Computed values

At the r2SCAN meta-GGA level, La₃Zn₁₁ (Immm) shows a width of the energy range where the principal components of Re ε differ in sign of 0.00 eV and an average interband contribution to Im(ε) in the 800–2500 nm range of 49. At the r2SCAN meta-GGA level, RaCdGe (P6₃/mmc) shows a nearest-neighbour bond length d(Cd–Ge) of 2.74 Å and a nearest-neighbour bond length d(Ra–Cd) of 3.72 Å.